Calculated properties

When Li2HfCl6 [R-3] is calculated with the Bethe-Salpeter equation (on r2SCAN's bands), the total oscillator strength of the lowest bright exciton is 0.15 per nm³, the exciton singlet–triplet splitting is 234.3 meV, the lowest bright exciton oscillator strength for optimally polarised light is 0.2 per nm³, the BSE-calculated electron–hole binding energy of the lowest-lying spin-singlet exciton is 1.852 eV, the splitting between the lowest singlet and the lowest bright exciton is 81 meV and the energy difference ΔE between the first non-dark singlet state and the lowest singlet state is 81 meV.